Simulation summary

InSbSeTe2 in C2/m, monoclinic, uniaxial strain ∥ [010]: +2% by MACE-MPA-0+D3(BJ) (machine-learned potential) → V/N 30 Å³ per atom